Li2CoGeS4 [Pc]
functional: r2SCAN
mean Bader charge (Li): 0.89 e
mean Bader charge (Co): 0.96 e
mean Bader charge (Ge): 1.44 e
mean Bader charge (S): -1.04 e